DFT results

formula & symmetry & functional & density [g/cm³] & energy above competing phases [meV/atom] & cohesive energy [eV/atom] & states at Fermi level [per eV per atom] \\
\hline
hexagonal Fe3Ir & P-6m2, No. 187 & r2SCAN & 11.57 & 218 & 5.23 & 1.07 \\
monoclinic V5C2 & C2/c, No. 15 & r2SCAN & 6.25 & 42 & 5.96 & 0.39 \\